Computed values

At the HSE06 level, Mg on Hf's site next to W on Hf's site in monoclinic HfO2 (P21/c) (charge -2, spin 1, about C1 symmetry, nucleus: Hf with 7 O at 2.04 to 2.24 Å, 3.42 Å from the atom with the most spin) (remark: hardly checked against measurements for such a metal; the isotropic part lacks core polarization) shows a ¹⁷⁷Hf HFC principal value A_ii (lowest in magnitude) of 4.90 MHz, a ¹⁷⁷Hf principal hyperfine coupling constant (middle by magnitude) of 5.20 MHz and a largest-magnitude principal value of the ¹⁷⁷Hf hyperfine tensor of 5.57 MHz.